Crystal	System	Functional	Remark	Result
amorphous InGaZnO₄ surface carrying 6.9 × 10¹⁴ OH/cm²	band of the bend of OH bonded to Ga and In (the lower in wavenumber of 2 such; one mode per cell) at the reacting site before the step O-H* + Si(OEt)4 → O-Si(OEt)3* + EtOH, 1.2 nm² per periodic cell	PBEsol	not checked against measurements; one small patch, and a learned potential made the glass; less sure, as it couples to atoms that were held	IR intensity per cell with the field normal to the surface 2.4 km/mol
bare Si(001) slab with the (2×1) reconstruction	band of the bend of OH bonded to Ge (one mode per cell) at the reacting site after the step H2O(g) → OH* + H* (at neighbouring atoms of two dimers in one row (bare Ge and bare Ge)), 2.4 nm² per periodic cell	PBEsol	not checked against measurements; the product may have lower forms; rough, from few k-points	in-plane IR intensity per cell (x + y) 13 km/mol
(101)-oriented alpha-cristobalite SiO₂ with 4.9 Q3 Si-OH surface sites per nm²	band of the torsion of NH2 bonded to Mo (mixed with the skeletal bend at Mo bonded to two Cl, N and two O; wag of NH2 bonded to Mo; one mode per cell) at the reacting site after the step O-MoOCl3* + NH3 → O-MoOCl2(NH2)* + HCl (earlier: MoOCl4 binds at O-H and loses Cl as HCl), 1.6 nm² per periodic cell	rev-vdW-DF2	not checked against measurements; the product may have lower forms; less sure, as it couples to atoms that were held	IR intensity per cell with the field normal to the surface 18 km/mol
hydroxylated m-HfO₂(-111) surface (OH coverage: 2.3 nm⁻² terminal, 2.3 nm⁻² bridging)	band of the Hf-O stretch of O bonded to Hf and Si (one mode per cell) at the reacting site after the step O-H* + SiMe3Cl → O-SiMe3* + HCl, 1.3 nm² per periodic cell	PBEsol	not checked against measurements; the product may have lower forms; less sure, as it couples to atoms that were held	IR intensity per cell with the field normal to the surface 8.4 km/mol
β-Si₃N₄(0001) (NH₂: 6.0 nm⁻², NH: 6.0 nm⁻²)	band of the rock of NH2 bonded to Hf (one mode per cell) at the reacting site before the step N-HfCl(NH2)2* + NH3 → N-Hf(NH2)3* + HCl (earlier: HfCl4 binds at N-H and loses Cl as HCl, then NH3 replaces the grafted group's Cl with NH2, releasing HCl (twice)), 1.5 nm² per periodic cell	PBEsol	not checked against measurements; less sure, as it couples to atoms that were held; rough, from few k-points	in-plane IR intensity per cell (x + y) 280 km/mol
Ru(0001) with no preadsorbed species	band of the rock of CH3 bonded to C (the 3rd highest in wavenumber of 4 such; 2 modes per cell) at the reacting site before the step ZnEt* → Zn* + Et* (earlier: ZnEt2 dissociates at its bond to Et), 1.0 nm² per periodic cell	PBEsol	not checked against measurements	IR intensity per cell with the field normal to the surface 0.0 km/mol
Mo(110) with no preadsorbed species	band of the up-and-down vibration of H bonded to three Mo (mixed with the in-plane vibration of H bonded to three Mo; one mode per cell) at the reacting site after the step C5H5* → C5H4* + H* (earlier: Cp is adsorbed alone), 1.1 nm² per periodic cell	PBEsol	not checked against measurements; the product may have lower forms	IR intensity per cell with the field normal to the surface 0.0 km/mol